[PBEsol] Nb2W4Mo3 [P-3m1]: electronic density of states near the Fermi level (within about 0.2 eV) = 0.498 states/eV per atom
[r2SCAN] YPdGeSi [Cmcm], lattice fixed to that of YNiGeSi: electronic density of states near the Fermi level (within about 0.2 eV) = 0.300 states/eV per atom
[PBEsol] CaLaZn [I4mm], uniaxial ε_[100] = +1.6%, ε_⊥ = 0: electronic density of states near the Fermi level (within about 0.2 eV) = 0.845 states/eV per atom, average band velocity magnitude at E_F = 2.807 10⁵ m/s, elastic strain energy = 1.265 meV per atom, σ (uniaxial, tension positive) = 0.911 GPa
[r2SCAN] Ta3Ru4Ti [I4/mmm]: electronic density of states near the Fermi level (within about 0.2 eV) = 0.833 states/eV per atom, Voigt–Reuss–Hill shear modulus = 95.63 GPa, modulus of elasticity (Hill average) = 255.6 GPa, elastic stiffness constant C11 = 382.1 GPa, elastic stiffness constant C12 = 216.0 GPa, elastic stiffness constant C13 = 197.8 GPa
[r2SCAN] Rb2HgF6 [Fm-3m], +0.8% uniaxial strain along [001] (remark: doubtful: the average over energy may be far from the value at the Fermi level itself, and can even change the other way): electronic density of states near the Fermi level (within about 0.2 eV) = 0.957 states/eV per atom
[AM05] La5As4Bi [I4/mmm], uniaxial ε_[110] = -3%, ε_⊥ = 0: electronic density of states near the Fermi level (within about 0.2 eV) = 0.108 states/eV per atom
[r2SCAN] AuAg2 [Immm]: electronic density of states near the Fermi level (within about 0.2 eV) = 0.251 states/eV per atom, average band velocity magnitude at E_F = 12.39 10⁵ m/s, Voigt–Reuss–Hill shear modulus = 29.76 GPa, modulus of elasticity (Hill average) = 82.47 GPa, Poisson's ratio ν_H in the Hill approximation = 0.386, polycrystalline longitudinal sound velocity = 3.483 km s⁻¹
[r2SCAN] CaPdZnGa2 [I-4m2], at 2.5 GPa: electronic density of states near the Fermi level (within about 0.2 eV) = 0.431 states/eV per atom
[PBEsol] Mn2PtPdNi2 [P4/mmm], at 4 GPa: electronic density of states near the Fermi level (within about 0.2 eV) = 1.087 states/eV per atom, degree of spin polarisation around E_F = -13.28 %, maximum local spin moment = 3.513 μ_B, local orbital moment on the most magnetic species = 0.006 μ_B
[WC] Pd2Pb [P63/mmc]: electronic density of states near the Fermi level (within about 0.2 eV) = 0.511 states/eV per atom
[LDA] SrCaAu2In2 [P-3m1]: electronic density of states near the Fermi level (within about 0.2 eV) = 0.574 states/eV per atom
[LDA (VWN)] Ru5CoNi2 [I4/mmm]: electronic density of states near the Fermi level (within about 0.2 eV) = 1.248 states/eV per atom, degree of spin polarisation around E_F = -6.95 %, maximum local spin moment = 1.082 μ_B
[PBEsol+SOC] CrPt5 [P4/mmm], (001) biaxial strain, ε = +0.5%: electronic density of states near the Fermi level (within about 0.2 eV) = 1.165 states/eV per atom
[r2SCAN+rVV10] MgHfPtZn [P42/mmc], (001) biaxial strain, ε = +2.4%: electronic density of states near the Fermi level (within about 0.2 eV) = 0.403 states/eV per atom, elastic strain energy = 6.141 meV per atom, average of the two in-plane principal stresses (tension taken as positive) = 2.089 GPa
[HSE06] W2Ru [Cmcm]: electronic density of states near the Fermi level (within about 0.2 eV) = 0.625 states/eV per atom
[PBEsol] FePd4Ni4 [C2/m], (100) biaxial strain, ε = -2%: electronic density of states near the Fermi level (within about 0.2 eV) = 1.124 states/eV per atom, degree of spin polarisation around E_F = -68.40 %, maximum local spin moment = 3.077 μ_B, elastic strain energy = 11.88 meV per atom, average of the two in-plane principal stresses (tension taken as positive) = -7.740 GPa
[HSE06] ErCoC [P42/mmc], -1.6% [100] uniaxial strain: electronic density of states near the Fermi level (within about 0.2 eV) = 0.213 states/eV per atom, degree of spin polarisation around E_F = 22.05 %, maximum local spin moment = 2.970 μ_B
[r2SCAN] Y6Sc2CN [P4/mmm]: electronic density of states near the Fermi level (within about 0.2 eV) = 1.402 states/eV per atom
[r2SCAN] Fe4InGaN2 [P-6m2]: electronic density of states near the Fermi level (within about 0.2 eV) = 0.450 states/eV per atom, degree of spin polarisation around E_F = 20.73 %, maximum local spin moment = 2.612 μ_B
[BLYP] L12 Pt3Ag [Pm-3m] (remark: doubtful): electronic density of states near the Fermi level (within about 0.2 eV) = 1.036 states/eV per atom
[PBEsol] L12 MnPt3: electronic density of states near the Fermi level (within about 0.2 eV) = 0.797 states/eV per atom, average band velocity magnitude at E_F = 3.965 10⁵ m/s, degree of spin polarisation around E_F = 28.46 %, Voigt–Reuss–Hill shear modulus = 104.6 GPa, modulus of elasticity (Hill average) = 275.4 GPa, elastic stiffness constant C11 = 351.2 GPa
[rSCAN] W3Pt [Pm-3n]: electronic density of states near the Fermi level (within about 0.2 eV) = 0.880 states/eV per atom
[PBEsol] Ir7Sn [Fm-3m], +1.6% [110] uniaxial strain: electronic density of states near the Fermi level (within about 0.2 eV) = 0.816 states/eV per atom, elastic strain energy = 5.167 meV per atom, σ (uniaxial, tension positive) = 6.977 GPa
[PBEsol] In3CuAl3Ge2 [P-62m]: electronic density of states near the Fermi level (within about 0.2 eV) = 0.432 states/eV per atom
[LDA (VWN)] Nb2Co [P-3m1], on the lattice of Nb2Ru: electronic density of states near the Fermi level (within about 0.2 eV) = 1.027 states/eV per atom, degree of spin polarisation around E_F = 26.39 %, maximum local spin moment = 1.026 μ_B
[SCAN+rVV10] Te3As4 [R-3m]: electronic density of states near the Fermi level (within about 0.2 eV) = 0.096 states/eV per atom
[BEEF-vdW] Nb3Zr2W3 [Immm]: electronic density of states near the Fermi level (within about 0.2 eV) = 1.075 states/eV per atom
[rev-vdW-DF2] Ga3SbSTe5 [R3m]: electronic density of states near the Fermi level (within about 0.2 eV) = 0.389 states/eV per atom
[r2SCAN] Zr3W2 [I4/mmm], +1.6% [001] uniaxial strain: electronic density of states near the Fermi level (within about 0.2 eV) = 1.392 states/eV per atom, elastic strain energy = 1.036 meV per atom, σ (uniaxial, tension positive) = 1.262 GPa
[AM05] Pt2Cu2Al [R-3m]: electronic density of states near the Fermi level (within about 0.2 eV) = 0.583 states/eV per atom
[PBEsol] Sc4PtNi2Ge [R-3m]: electronic density of states near the Fermi level (within about 0.2 eV) = 0.694 states/eV per atom, Voigt–Reuss–Hill shear modulus = 41.93 GPa, modulus of elasticity (Hill average) = 112.8 GPa, elastic stiffness constant C11 = 183.1 GPa, elastic stiffness constant C12 = 97.50 GPa, elastic stiffness constant C13 = 83.02 GPa
[HSE06] CrPt2 [Cm], lattice fixed to that of CrIr2: electronic density of states near the Fermi level (within about 0.2 eV) = 0.496 states/eV per atom, degree of spin polarisation around E_F = 20.77 %, maximum local spin moment = 3.434 μ_B